Relaxed structures from a DFT study of Co on Mo's site beside O on S's site in free-standing monolayer 2H-MoS2

They can include metastable forms and reference structures, such as a clean host or a free molecule. Learned potentials proposed many of the starting structures, and made any amorphous part.

A slab (CoMo35OS71, charge -1, net moment 4 μB), relaxed in HSE06:
108
Lattice="18.902 0 0 -9.451 16.3696 0 0 0 19" pbc="T T F"
S 0.019 1.927 7.839
S 3.14 1.831 8.017
S 15.807 1.813 8.03
S 14.182 4.538 8.048
S -1.582 4.579 8.004
S 1.602 4.591 7.999
S 4.735 4.555 8.047
S -3.154 7.283 8.047
S 0.001 7.308 8.026
S 3.157 7.29 8.045
S -6.303 12.727 8.049
S 6.277 12.7 8.043
S 9.449 12.717 8.039
S 4.7 15.442 8.041
S 7.827 15.407 8.011
S -7.868 15.458 8.01
S -4.715 15.458 8.037
S 6.299 1.825 8.055
S 9.458 1.821 8.066
S 12.621 1.819 8.056
S 7.882 4.545 8.066
S 11.033 4.542 8.067
S 6.304 7.274 8.064
S 9.455 7.269 8.068
S 12.605 7.27 8.064
S -4.727 10.004 8.057
S -1.579 10.015 8.051
S 1.572 10.013 8.052
S 4.718 9.997 8.057
S 7.873 9.992 8.061
S 11.028 9.995 8.061
S -3.15 12.733 8.054
S -0.005 12.736 8.057
S 3.136 12.725 8.054
S -1.573 15.464 8.057
S 1.57 15.461 8.06
Co -0.05 0.093 9.469
Mo -1.451 2.75 9.507
Mo 1.521 2.763 9.503
Mo 3.145 0.001 9.56
Mo 6.296 0.003 9.597
Mo 9.451 0.001 9.609
Mo 12.604 -0.001 9.6
Mo 4.705 2.736 9.587
Mo 7.875 2.727 9.61
Mo 11.044 2.724 9.611
Mo 14.219 2.72 9.589
Mo 12.615 5.448 9.608
Mo -3.143 5.454 9.583
Mo 0.006 5.479 9.552
Mo 3.154 5.468 9.584
Mo 6.301 5.454 9.608
Mo 9.458 5.451 9.616
Mo -4.721 8.184 9.605
Mo -1.573 8.191 9.591
Mo 1.573 8.191 9.591
Mo 4.721 8.184 9.606
Mo 7.878 8.179 9.613
Mo 11.031 8.179 9.612
Mo -6.3 10.914 9.603
Mo -3.152 10.916 9.603
Mo -0.004 10.917 9.602
Mo 3.144 10.911 9.604
Mo 6.289 10.899 9.605
Mo 9.449 10.908 9.602
Mo -4.728 13.645 9.593
Mo -1.578 13.644 9.604
Mo 1.57 13.64 9.606
Mo 4.712 13.629 9.596
Mo 7.861 13.606 9.578
Mo 11.009 13.638 9.577
Mo 6.308 16.318 9.567
O 0.007 1.954 10.541
S 3.065 1.822 11.094
S 6.275 1.822 11.144
S 12.644 1.817 11.146
S 15.878 1.807 11.088
S -1.534 4.525 11.099
S 1.555 4.536 11.104
S 4.709 4.543 11.142
S 14.208 4.528 11.142
S -3.138 7.266 11.141
S 0 7.27 11.129
S 3.141 7.272 11.145
S -1.577 10.003 11.147
S 1.568 10.001 11.148
S -6.317 12.75 11.135
S -3.159 12.738 11.148
S 6.292 12.722 11.145
S 9.451 12.745 11.136
S -7.921 15.525 11.07
S -4.747 15.472 11.129
S 4.73 15.455 11.135
S 7.885 15.471 11.077
S 9.457 1.819 11.156
S 7.874 4.543 11.159
S 11.041 4.54 11.159
S 6.297 7.272 11.156
S 9.456 7.272 11.161
S 12.613 7.268 11.156
S -4.726 10.007 11.152
S 4.717 9.999 11.156
S 7.874 10.003 11.154
S 11.028 10.006 11.153
S -0.006 12.733 11.153
S 3.144 12.729 11.152
S -1.585 15.464 11.151
S 1.578 15.461 11.152

A slab (CoMo35OS71, charge -1, net moment 6 μB), relaxed in HSE06:
108
Lattice="18.902 0 0 -9.451 16.3696 0 0 0 19" pbc="T T F"
S -0.001 1.912 7.833
S 3.132 1.824 8.028
S 15.767 1.824 8.028
S -1.593 4.576 8.005
S 1.59 4.576 8.005
S -0.001 7.3 8.03
S -6.27 12.708 8.042
S 6.268 12.708 8.043
S -7.844 15.432 8.032
S -4.697 15.448 8.039
S 4.694 15.448 8.039
S 7.841 15.432 8.032
S 6.296 1.821 8.062
S 9.45 1.822 8.071
S 12.604 1.821 8.062
S 7.876 4.546 8.072
S 11.023 4.546 8.072
S 4.73 4.55 8.05
S 14.169 4.55 8.05
S -3.156 7.282 8.05
S 3.153 7.282 8.05
S 6.301 7.274 8.069
S 9.45 7.274 8.076
S 12.598 7.274 8.069
S -4.721 9.997 8.064
S -1.575 10.008 8.055
S 1.573 10.008 8.055
S 4.719 9.997 8.064
S 7.874 10 8.069
S 11.026 10 8.069
S -3.139 12.726 8.06
S -0.001 12.732 8.06
S 3.136 12.725 8.06
S 9.45 12.743 8.072
S -1.568 15.459 8.062
S 1.566 15.459 8.062
Co -0.002 0.13 9.505
Mo -1.499 2.746 9.506
Mo 1.496 2.746 9.506
Mo 9.45 0 9.614
Mo 4.701 2.733 9.592
Mo 7.868 2.727 9.615
Mo 11.031 2.727 9.615
Mo 14.199 2.733 9.592
Mo -3.15 5.457 9.587
Mo -0.001 5.47 9.555
Mo 3.147 5.457 9.587
Mo 6.295 5.454 9.613
Mo 9.45 5.454 9.621
Mo 12.605 5.454 9.613
Mo -4.721 8.18 9.611
Mo -1.574 8.186 9.595
Mo 1.571 8.185 9.595
Mo 4.719 8.18 9.611
Mo 7.872 8.184 9.619
Mo 11.028 8.184 9.619
Mo -6.291 10.907 9.612
Mo -3.145 10.909 9.609
Mo -0.001 10.912 9.606
Mo 3.142 10.909 9.609
Mo 6.288 10.907 9.612
Mo 9.45 10.912 9.613
Mo -7.817 13.611 9.594
Mo -4.714 13.635 9.601
Mo -1.571 13.64 9.61
Mo 1.568 13.64 9.61
Mo 4.712 13.634 9.601
Mo 7.815 13.611 9.594
Mo -6.267 16.361 9.572
Mo -3.146 16.365 9.604
Mo 3.143 16.365 9.604
Mo 6.265 16.361 9.572
O -0.001 1.948 10.557
S 3.059 1.819 11.095
S 6.272 1.82 11.149
S 12.627 1.819 11.149
S 15.84 1.819 11.095
S -1.545 4.52 11.104
S 1.543 4.52 11.104
S 4.703 4.54 11.147
S 14.196 4.54 11.147
S -3.139 7.264 11.147
S -0.001 7.262 11.132
S 3.136 7.263 11.147
S 9.45 12.765 11.128
S -7.893 15.493 11.089
S -4.725 15.461 11.146
S 4.723 15.461 11.146
S 7.89 15.493 11.09
S 9.45 1.819 11.161
S 7.868 4.544 11.164
S 11.032 4.544 11.164
S 6.292 7.271 11.162
S 9.45 7.275 11.167
S 12.607 7.271 11.162
S -4.717 9.997 11.159
S -1.572 9.996 11.153
S 1.569 9.996 11.153
S 4.714 9.997 11.159
S 7.873 10.008 11.162
S 11.027 10.008 11.162
S -6.277 12.726 11.164
S -3.145 12.729 11.155
S -0.001 12.728 11.158
S 3.142 12.729 11.155
S 6.275 12.726 11.164
S -1.577 15.46 11.158
S 1.574 15.46 11.158

A slab (CoMo35OS71, charge -1, net moment 2 μB), relaxed in HSE06:
108
Lattice="18.902 0 0 -9.451 16.3696 0 0 0 19" pbc="T T F"
S 0.02 1.929 7.837
S 3.136 1.828 8.032
S 15.801 1.82 8.03
S 14.18 4.542 8.05
S -1.583 4.578 8.007
S 1.601 4.595 8.001
S -3.153 7.283 8.049
S 0.001 7.308 8.028
S 3.158 7.289 8.048
S 6.274 12.701 8.043
S 9.451 12.727 8.042
S 4.691 15.443 8.038
S 7.803 15.4 7.992
S -7.852 15.466 8.022
S -4.699 15.452 8.038
S 6.3 1.826 8.06
S 9.457 1.823 8.069
S 12.617 1.821 8.057
S 7.882 4.547 8.07
S 11.032 4.546 8.069
S 4.736 4.554 8.051
S 6.305 7.275 8.066
S 9.455 7.272 8.07
S 12.604 7.273 8.065
S -4.725 10.004 8.059
S -1.577 10.013 8.053
S 1.572 10.012 8.053
S 4.719 9.997 8.058
S 7.875 9.996 8.062
S 11.029 10 8.063
S -6.296 12.728 8.051
S -3.144 12.73 8.056
S -0.003 12.735 8.058
S 3.135 12.724 8.053
S -1.569 15.463 8.06
S 1.568 15.461 8.06
Co 18.792 0.055 9.468
Mo -1.459 2.75 9.509
Mo 1.515 2.776 9.51
Mo 6.304 0.002 9.602
Mo 9.452 0.002 9.611
Mo 12.599 0 9.6
Mo 4.707 2.737 9.593
Mo 7.875 2.729 9.614
Mo 11.042 2.727 9.613
Mo 14.214 2.723 9.589
Mo -3.143 5.456 9.586
Mo 0.005 5.479 9.555
Mo 3.155 5.469 9.588
Mo 6.301 5.456 9.611
Mo 9.457 5.454 9.618
Mo 12.614 5.451 9.61
Mo -4.72 8.185 9.607
Mo -1.573 8.191 9.593
Mo 1.574 8.191 9.594
Mo 4.723 8.185 9.608
Mo 7.878 8.183 9.614
Mo 11.031 8.183 9.614
Mo -6.296 10.914 9.605
Mo -3.149 10.915 9.605
Mo -0.002 10.916 9.604
Mo 3.144 10.911 9.605
Mo 6.29 10.901 9.605
Mo 9.45 10.914 9.603
Mo -4.719 13.643 9.597
Mo -1.574 13.643 9.607
Mo 1.57 13.64 9.606
Mo 4.709 13.63 9.595
Mo 7.854 13.616 9.576
Mo 11.02 13.64 9.582
Mo 6.295 16.324 9.563
Mo -6.279 16.356 9.569
O 0.012 1.96 10.544
S 3.064 1.82 11.094
S 6.278 1.823 11.149
S 12.641 1.819 11.148
S 15.871 1.81 11.088
S -1.536 4.525 11.102
S 1.554 4.543 11.111
S 4.71 4.544 11.147
S 14.205 4.531 11.143
S -3.138 7.267 11.144
S 0 7.271 11.131
S 3.142 7.274 11.147
S -1.575 10.002 11.15
S -6.31 12.748 11.14
S 6.29 12.725 11.143
S 9.447 12.754 11.134
S -7.903 15.527 11.076
S -4.727 15.464 11.14
S 4.724 15.456 11.135
S 7.868 15.466 11.085
S 9.458 1.82 11.159
S 7.875 4.546 11.162
S 11.04 4.543 11.161
S 6.298 7.275 11.159
S 9.456 7.276 11.163
S 12.612 7.272 11.158
S -4.723 10.006 11.155
S 1.57 10.001 11.15
S 4.718 10.001 11.157
S 7.876 10.008 11.155
S 11.028 10.011 11.154
S -3.152 12.734 11.152
S -0.003 12.732 11.155
S 3.144 12.729 11.153
S -1.578 15.463 11.154
S 1.578 15.461 11.154

A slab (CoMo35OS71, charge -2, net moment 5 μB), relaxed in r2SCAN+rVV10:
108
Lattice="19.0338 0 0 -9.5169 16.4837 0 0 0 19" pbc="T T F"
S 0 1.862 7.832
S 3.151 1.841 8.008
S 6.337 1.833 8.047
S 12.697 1.833 8.046
S 15.883 1.841 8.007
S -1.595 4.588 7.996
S 1.596 4.588 7.997
S 4.76 4.581 8.039
S 14.274 4.581 8.039
S -3.173 7.33 8.038
S 0 7.343 8.02
S 3.173 7.33 8.039
S -4.754 10.071 8.049
S -1.585 10.077 8.043
S 1.585 10.077 8.043
S 4.754 10.071 8.049
S -6.331 12.811 8.034
S -3.164 12.816 8.044
S 0 12.82 8.046
S 3.163 12.816 8.044
S 6.331 12.811 8.034
S 9.517 12.828 8.037
S -7.92 15.555 8.007
S -4.743 15.559 8.023
S -1.582 15.567 8.047
S 1.582 15.567 8.046
S 4.743 15.559 8.022
S 7.921 15.555 8.007
S 9.517 1.833 8.057
S 7.93 4.578 8.06
S 11.103 4.578 8.059
S 6.344 7.327 8.057
S 9.517 7.327 8.062
S 12.689 7.327 8.057
S 7.929 10.075 8.055
S 11.105 10.075 8.055
Co 0 0.081 9.476
Mo -1.507 2.739 9.503
Mo 1.507 2.739 9.503
Mo 3.18 -0.001 9.556
Mo 15.854 0 9.556
Mo 4.73 2.749 9.586
Mo 7.922 2.745 9.609
Mo 11.111 2.745 9.609
Mo 14.303 2.749 9.585
Mo -3.163 5.492 9.583
Mo 0 5.498 9.553
Mo 3.163 5.492 9.583
Mo 6.337 5.493 9.608
Mo 9.517 5.493 9.616
Mo 12.696 5.493 9.607
Mo -4.751 8.24 9.605
Mo -1.583 8.241 9.591
Mo 1.583 8.241 9.591
Mo 4.75 8.24 9.606
Mo 7.928 8.245 9.613
Mo 11.106 8.245 9.613
Mo -6.334 10.991 9.604
Mo -3.167 10.987 9.602
Mo 0 10.988 9.6
Mo 3.167 10.987 9.602
Mo 6.334 10.991 9.604
Mo 9.517 10.999 9.603
Mo -7.917 13.731 9.577
Mo -4.751 13.735 9.592
Mo -1.583 13.734 9.602
Mo 1.583 13.734 9.602
Mo 4.751 13.735 9.591
Mo 7.916 13.731 9.577
Mo -3.175 16.478 9.595
Mo 0 16.481 9.606
Mo 3.174 16.478 9.594
O -0.001 1.897 10.538
S 3.077 1.828 11.1
S 6.312 1.829 11.15
S 12.721 1.829 11.149
S 15.956 1.829 11.1
S -1.552 4.535 11.108
S 1.551 4.535 11.108
S 4.733 4.569 11.148
S 14.301 4.569 11.147
S 0 7.308 11.135
S -6.343 12.834 11.15
S 6.343 12.834 11.15
S 9.517 12.856 11.138
S -7.976 15.626 11.071
S -4.776 15.574 11.138
S 4.776 15.575 11.137
S 7.975 15.625 11.071
S 9.517 1.829 11.161
S 7.922 4.575 11.165
S 11.112 4.575 11.165
S -3.157 7.313 11.15
S 3.157 7.313 11.151
S 6.336 7.325 11.164
S 9.517 7.329 11.168
S 12.698 7.325 11.163
S -4.751 10.073 11.16
S -1.583 10.067 11.155
S 1.582 10.067 11.154
S 4.751 10.074 11.16
S 7.929 10.087 11.16
S 11.105 10.086 11.16
S -3.172 12.822 11.155
S 0 12.818 11.158
S 3.172 12.822 11.154
S -1.592 15.567 11.157
S 1.592 15.567 11.157

A slab (CoMo35OS71, charge -2, net moment 1 μB), relaxed in r2SCAN+rVV10:
108
Lattice="19.0338 0 0 -9.5169 16.4837 0 0 0 19" pbc="T T F"
S 7.825 15.493 7.846
S -6.312 12.802 7.937
S 6.284 12.772 7.927
S 9.517 12.797 7.914
S -7.893 15.55 7.887
S -4.732 15.579 7.948
S 6.337 1.846 8.018
S 9.524 1.837 8.019
S 12.716 1.841 8.017
S 3.142 1.898 8.011
S 15.942 1.871 8.028
S -1.56 4.531 8.046
S 1.581 4.547 8.041
S 4.756 4.59 8.022
S 7.933 4.575 8.022
S 11.116 4.572 8.022
S 14.295 4.573 8.022
S -3.159 7.311 8.01
S 0 7.32 8.008
S 3.162 7.315 8.007
S 6.341 7.315 8.007
S 9.522 7.313 8.005
S 12.702 7.312 8.008
S -4.746 10.061 7.988
S -1.584 10.068 7.995
S 1.574 10.065 7.994
S 4.736 10.051 7.984
S 7.922 10.053 7.971
S 11.114 10.057 7.974
S -3.161 12.819 7.981
S -0.006 12.82 7.991
S 3.142 12.808 7.976
S -1.58 15.575 7.997
S 1.576 15.572 7.998
S 4.715 15.562 7.952
S 0.026 1.565 8.12
Co 9.446 15.966 9.218
Mo -7.905 13.744 9.447
Mo 7.876 13.709 9.436
Mo 3.225 0.045 9.496
Mo 7.932 8.242 9.549
Mo 11.11 8.242 9.55
Mo -6.339 10.995 9.524
Mo -3.171 10.991 9.543
Mo -0.005 10.991 9.55
Mo 3.161 10.985 9.541
Mo 6.329 10.978 9.521
Mo 9.516 10.991 9.502
Mo -4.76 13.743 9.515
Mo -1.587 13.739 9.546
Mo 1.577 13.734 9.546
Mo 4.74 13.723 9.512
Mo -3.174 16.475 9.548
Mo 3.172 16.474 9.549
Mo 6.301 16.472 9.492
Mo -1.453 2.735 9.628
Mo 1.535 2.745 9.61
Mo 7.932 2.745 9.574
Mo 11.119 2.741 9.574
Mo 14.313 2.747 9.574
Mo 4.744 2.764 9.574
Mo -3.158 5.49 9.576
Mo 0.007 5.508 9.583
Mo 3.168 5.504 9.578
Mo 6.346 5.497 9.574
Mo 9.524 5.491 9.572
Mo 12.703 5.49 9.574
Mo -4.749 8.241 9.557
Mo -1.582 8.246 9.561
Mo 1.582 8.246 9.561
Mo 4.75 8.239 9.557
Mo 0 16.481 9.562
O 0.017 2.106 10.731
S -8.077 15.701 10.849
S 8.013 15.614 10.88
S 9.51 12.862 11.008
S 3.136 1.816 11.118
S 6.334 1.822 11.117
S 9.524 1.825 11.124
S 12.719 1.817 11.119
S 15.942 1.791 11.11
S 4.755 4.587 11.132
S 7.935 4.578 11.128
S 11.115 4.575 11.127
S 14.295 4.571 11.13
S -3.166 7.331 11.12
S 0.001 7.344 11.125
S 3.168 7.337 11.123
S 6.347 7.339 11.115
S 9.522 7.338 11.11
S 12.695 7.334 11.115
S -4.764 10.088 11.096
S -1.591 10.084 11.108
S 1.583 10.082 11.107
S 4.756 10.081 11.096
S 7.936 10.096 11.077
S 11.097 10.099 11.078
S -3.188 12.83 11.088
S -0.006 12.822 11.104
S 3.172 12.819 11.089
S 6.347 12.829 11.055
S -6.371 12.857 11.058
S 4.77 15.545 11.081
S -4.783 15.565 11.085
S -1.594 15.563 11.11
S 1.59 15.56 11.109
S -1.562 4.591 11.154
S 1.583 4.594 11.153

A slab (CoMo35OS71, charge -2, net moment 3 μB), relaxed in r2SCAN+rVV10:
108
Lattice="19.0338 0 0 -9.5169 16.4837 0 0 0 19" pbc="T T F"
S -6.311 12.787 7.937
S 6.31 12.787 7.936
S 9.517 12.771 7.923
S -7.896 15.515 7.874
S 7.895 15.515 7.873
S 0 1.751 7.999
S 6.321 1.84 8.01
S 9.516 1.835 8.015
S 12.712 1.84 8.01
S 3.105 1.872 8.002
S 15.927 1.872 8.001
S -1.58 4.586 8.007
S 1.579 4.586 8.007
S 4.745 4.576 8.011
S 7.924 4.569 8.017
S 11.109 4.569 8.017
S 14.288 4.576 8.011
S -3.166 7.329 7.998
S 0 7.347 7.991
S 3.165 7.328 7.998
S 6.335 7.31 8.004
S 9.517 7.306 8.004
S 12.698 7.31 8.004
S 7.919 10.046 7.976
S 11.114 10.046 7.976
S -4.745 10.061 7.984
S -1.582 10.08 7.99
S 1.581 10.08 7.99
S 4.744 10.061 7.984
S -3.158 12.819 7.979
S 0 12.828 7.989
S 3.157 12.819 7.979
S -4.745 15.567 7.956
S -1.585 15.577 7.997
S 1.584 15.577 7.997
S 4.744 15.568 7.957
Co 9.516 16.124 9.252
Mo 7.925 8.231 9.549
Mo 11.108 8.231 9.549
Mo -6.334 10.984 9.526
Mo -3.169 10.993 9.541
Mo 0 11 9.547
Mo 3.168 10.993 9.541
Mo 6.333 10.984 9.526
Mo 9.517 10.972 9.511
Mo -4.758 13.732 9.516
Mo -1.586 13.74 9.545
Mo 1.585 13.74 9.545
Mo 4.757 13.732 9.516
Mo 7.915 13.688 9.455
Mo 11.117 13.689 9.455
Mo -6.34 16.479 9.49
Mo -3.185 16.478 9.545
Mo 3.184 16.478 9.545
Mo 6.34 16.48 9.49
Mo 9.517 0 9.559
Mo 4.72 2.748 9.561
Mo 7.919 2.74 9.569
Mo 11.114 2.74 9.569
Mo 14.313 2.747 9.561
Mo -1.484 2.78 9.565
Mo 1.481 2.781 9.566
Mo -3.165 5.509 9.562
Mo 0 5.531 9.556
Mo 3.165 5.509 9.562
Mo 6.334 5.487 9.567
Mo 9.517 5.484 9.568
Mo 12.699 5.487 9.567
Mo -4.751 8.243 9.553
Mo 4.75 8.243 9.553
Mo -1.584 8.258 9.552
Mo 1.583 8.258 9.552
O -0.001 2.142 10.685
S -8.067 15.646 10.884
S 8.067 15.645 10.885
S 9.516 12.827 11.029
S 3.077 1.807 11.087
S 6.311 1.82 11.111
S 9.516 1.825 11.119
S 12.722 1.82 11.111
S 15.956 1.806 11.087
S -1.569 4.609 11.126
S 1.568 4.61 11.127
S 4.737 4.571 11.119
S 7.923 4.571 11.122
S 11.11 4.571 11.122
S 14.296 4.571 11.119
S -3.166 7.34 11.113
S 3.165 7.34 11.113
S 6.338 7.327 11.111
S 9.516 7.327 11.109
S 12.695 7.327 11.111
S 0 7.354 11.112
S -4.759 10.084 11.097
S -1.587 10.089 11.104
S 1.586 10.089 11.104
S 4.758 10.084 11.097
S 7.93 10.081 11.082
S 11.103 10.08 11.082
S -6.362 12.836 11.063
S -3.183 12.828 11.089
S 0 12.829 11.102
S 3.182 12.828 11.089
S 6.361 12.835 11.063
S -4.796 15.56 11.076
S -1.598 15.567 11.105
S 1.598 15.567 11.105
S 4.796 15.56 11.075

A slab (CoMo35OS71, charge -2, net moment 5 μB), relaxed in HSE06:
108
Lattice="18.902 0 0 -9.451 16.3696 0 0 0 19" pbc="T T F"
S 0 1.897 7.836
S 3.125 1.824 8.028
S 15.777 1.824 8.028
S -1.588 4.574 8.007
S 1.588 4.574 8.007
S 0 7.302 8.032
S -6.287 12.717 8.049
S 6.287 12.717 8.049
S 9.451 12.726 8.047
S -7.843 15.439 8.017
S -4.701 15.447 8.038
S 4.702 15.448 8.038
S 7.844 15.439 8.017
S 6.293 1.819 8.061
S 9.451 1.82 8.07
S 12.609 1.82 8.06
S 4.727 4.549 8.053
S 7.875 4.545 8.072
S 11.027 4.545 8.072
S 14.175 4.549 8.052
S -3.152 7.284 8.051
S 3.152 7.284 8.051
S 6.3 7.274 8.069
S 9.451 7.272 8.074
S 12.602 7.274 8.069
S -4.72 10.001 8.062
S -1.574 10.011 8.056
S 1.574 10.011 8.056
S 4.72 10 8.062
S 7.873 9.999 8.067
S 11.029 9.999 8.067
S -3.141 12.727 8.058
S 0 12.732 8.06
S 3.141 12.727 8.058
S -1.569 15.458 8.061
S 1.569 15.458 8.061
Co 0 0.077 9.48
Mo -1.497 2.746 9.508
Mo 1.497 2.746 9.508
Mo 4.699 2.73 9.591
Mo 7.868 2.725 9.614
Mo 11.034 2.725 9.614
Mo 14.203 2.729 9.591
Mo -3.145 5.46 9.588
Mo 0 5.473 9.558
Mo 3.145 5.46 9.589
Mo 6.294 5.453 9.612
Mo 9.451 5.453 9.62
Mo 12.608 5.453 9.612
Mo -4.719 8.184 9.61
Mo -1.572 8.189 9.596
Mo 1.572 8.189 9.597
Mo 4.719 8.184 9.61
Mo 7.873 8.183 9.617
Mo 11.029 8.183 9.617
Mo -6.29 10.909 9.609
Mo -3.145 10.911 9.608
Mo 0 10.914 9.607
Mo 3.145 10.911 9.608
Mo 6.29 10.909 9.608
Mo 9.451 10.914 9.607
Mo -4.716 13.637 9.598
Mo -1.572 13.639 9.609
Mo 1.572 13.639 9.608
Mo 4.716 13.637 9.598
Mo 7.87 13.621 9.582
Mo 11.032 13.621 9.583
Mo -6.286 16.353 9.566
Mo -3.148 16.364 9.602
Mo 0 16.367 9.612
Mo 3.149 16.364 9.601
Mo 6.286 16.354 9.565
O 0 1.926 10.537
S 3.054 1.815 11.093
S 6.269 1.817 11.147
S 12.633 1.817 11.147
S 15.848 1.814 11.093
S -1.543 4.521 11.107
S 1.543 4.521 11.107
S 4.701 4.537 11.144
S 14.201 4.537 11.144
S -3.137 7.267 11.148
S 0 7.266 11.133
S 3.137 7.267 11.148
S -6.301 12.738 11.146
S 6.301 12.738 11.145
S 9.451 12.753 11.138
S -7.9 15.503 11.078
S -4.733 15.462 11.139
S 4.734 15.462 11.138
S 7.9 15.503 11.078
S 9.451 1.817 11.159
S 7.868 4.542 11.162
S 11.035 4.542 11.162
S 6.292 7.272 11.16
S 9.451 7.275 11.164
S 12.61 7.272 11.16
S -4.719 10.003 11.158
S -1.572 10 11.152
S 1.572 10 11.152
S 4.719 10.003 11.158
S 7.873 10.01 11.156
S 11.029 10.01 11.157
S -3.149 12.732 11.154
S 0 12.73 11.157
S 3.15 12.732 11.153
S -1.579 15.459 11.156
S 1.579 15.459 11.155

A slab (CoMo35OS71, charge -2, net moment 1 μB), relaxed in HSE06:
108
Lattice="18.902 0 0 -9.451 16.3696 0 0 0 19" pbc="T T F"
S -6.264 12.708 7.941
S 6.242 12.685 7.938
S 9.451 12.709 7.922
S -7.826 15.437 7.889
S 7.765 15.389 7.859
S 6.293 1.833 8.022
S 9.457 1.824 8.022
S 12.626 1.828 8.02
S 3.116 1.882 8.018
S 15.834 1.859 8.036
S -1.554 4.511 8.042
S 1.574 4.528 8.04
S 7.876 4.544 8.025
S 11.036 4.541 8.023
S 14.192 4.541 8.022
S 4.722 4.557 8.026
S -3.139 7.262 8.01
S 0.001 7.274 8.009
S 3.143 7.268 8.012
S 6.296 7.265 8.012
S 9.454 7.262 8.007
S 12.612 7.262 8.008
S -4.712 9.989 7.989
S -1.571 9.999 7.997
S 1.565 9.997 7.999
S 4.705 9.983 7.99
S 7.865 9.984 7.977
S 11.036 9.987 7.977
S -3.135 12.728 7.984
S -0.004 12.73 7.995
S 3.121 12.719 7.983
S -4.689 15.466 7.954
S -1.566 15.466 8.001
S 1.564 15.463 8.003
S 4.675 15.45 7.958
S 0.023 1.604 8.106
Co 9.398 15.869 9.23
Mo -7.847 13.637 9.446
Mo 7.826 13.612 9.441
Mo 3.205 0.028 9.49
Mo -4.718 8.183 9.55
Mo 7.876 8.184 9.545
Mo 11.032 8.184 9.543
Mo -6.293 10.914 9.519
Mo -3.147 10.913 9.537
Mo -0.004 10.914 9.546
Mo 3.14 10.909 9.54
Mo 6.285 10.901 9.52
Mo 9.45 10.912 9.5
Mo -4.721 13.642 9.511
Mo -1.573 13.642 9.542
Mo 1.566 13.638 9.544
Mo 4.705 13.627 9.513
Mo -3.147 16.361 9.544
Mo 3.145 16.361 9.547
Mo 6.247 16.352 9.492
Mo -1.447 2.734 9.619
Mo 1.52 2.743 9.602
Mo 4.712 2.744 9.569
Mo 7.877 2.727 9.569
Mo 11.04 2.724 9.568
Mo 14.21 2.731 9.569
Mo -3.141 5.455 9.568
Mo 0.004 5.476 9.575
Mo 3.149 5.469 9.574
Mo 6.302 5.459 9.57
Mo 9.457 5.454 9.566
Mo 12.613 5.453 9.566
Mo -1.571 8.19 9.555
Mo 1.572 8.19 9.557
Mo 4.718 8.184 9.554
Mo 0 16.367 9.558
O 0.008 2.106 10.71
S 7.945 15.506 10.88
S -8 15.565 10.857
S 6.303 12.739 11.047
S -6.32 12.759 11.046
S 9.448 12.77 11
S 3.113 1.798 11.1
S 6.29 1.808 11.104
S 9.457 1.813 11.111
S 12.628 1.807 11.106
S 15.828 1.786 11.096
S 7.879 4.546 11.115
S 11.036 4.545 11.113
S 14.192 4.542 11.115
S -1.555 4.572 11.14
S 1.571 4.573 11.141
S 4.722 4.554 11.119
S -3.146 7.281 11.105
S 0 7.296 11.112
S 3.147 7.289 11.112
S 6.303 7.287 11.103
S 9.456 7.286 11.097
S 12.606 7.283 11.1
S -4.73 10.015 11.082
S -1.58 10.013 11.095
S 1.571 10.012 11.096
S 4.723 10.011 11.087
S 7.882 10.024 11.067
S 11.021 10.026 11.065
S -3.163 12.737 11.076
S -0.005 12.732 11.093
S 3.149 12.729 11.081
S 4.727 15.437 11.075
S -4.741 15.453 11.073
S -1.581 15.454 11.098
S 1.576 15.452 11.099
